Calculated properties

Within r2SCAN+rVV10, the 121Sb Mössbauer spectrum of BaMgBiSb (space group I4/mmm) is found to have an isomer shift against InSb (Sb) of -1.46 mm/s, a quadrupole coupling (Sb) of 24.40 mm/s, a field gradient Vzz (Sb) of -55.7 ×10²¹ V/m² and a field gradient's asymmetry (Sb) of 0.23.
Within r²SCAN, the 121Sb Mössbauer parameters of Sr2Cu4Ge3Sb (space group P-4m2, no. 115) is found to have an isomer shift against InSb (Sb) of 0.06 mm/s, a quadrupole coupling (Sb) of 7.87 mm/s, a field gradient Vzz (Sb) of -18.0 ×10²¹ V/m² and a field gradient's asymmetry (Sb) of 0.00.
The 121Sb Mössbauer spectrum of Cu3Sb (space group P63/mmc) was studied in r²SCAN, where its isomer shift against InSb (Sb) equals 0.16 mm/s, its quadrupole coupling (Sb) equals 2.45 mm/s, its field gradient Vzz (Sb) equals -5.59 ×10²¹ V/m² and its field gradient's asymmetry (Sb) equals 0.00.
The 121Sb Mössbauer parameters of BeSnSb2 (space group I-42d, no. 122) was studied in r2SCAN+rVV10, where its isomer shift against InSb (Sb) equals 0.32 mm/s, its quadrupole coupling (Sb) equals 13.50 mm/s, its field gradient Vzz (Sb) equals -30.8 ×10²¹ V/m² and its field gradient's asymmetry (Sb) equals 0.51.
The 121Sb Mössbauer spectrum of LiPb2SbTe4 (space group P2/m) was studied in r2SCAN+rVV10, where its isomer shift against InSb (Sb) equals -6.25 mm/s, its quadrupole coupling (Sb) equals 2.22 mm/s, its field gradient Vzz (Sb) equals -5.06 ×10²¹ V/m² and its field gradient's asymmetry (Sb) equals 0.18.
Within r2SCAN+rVV10, the 121Sb Mössbauer parameters of SnSbTe3 (space group P2_1/m, no. 11) is found to have an isomer shift against InSb (Sb) of -5.62 mm/s, a quadrupole coupling (Sb) of 0.72 mm/s, a field gradient Vzz (Sb) of -1.64 ×10²¹ V/m² and a field gradient's asymmetry (Sb) of 0.03.
The 121Sb Mössbauer parameters of Nb8Fe2PdSb4 (space group I-42m, no. 121) was studied in r²SCAN, where its isomer shift against InSb (Sb) equals 2.26 mm/s, its quadrupole coupling (Sb) equals -2.16 mm/s, its field gradient Vzz (Sb) equals 4.93 ×10²¹ V/m² and its field gradient's asymmetry (Sb) equals 0.19.
The 121Sb Mössbauer parameters of RbNpSbO6 (space group Imma, no. 74) was studied in r²SCAN, where its isomer shift against InSb (Sb) equals 8.38 mm/s, its quadrupole coupling (Sb) equals 2.53 mm/s, its field gradient Vzz (Sb) equals -5.76 ×10²¹ V/m² and its field gradient's asymmetry (Sb) equals 0.04.